First-principles data

AlGaP2 [R3m]; PBE; bulk modulus: 80 GPa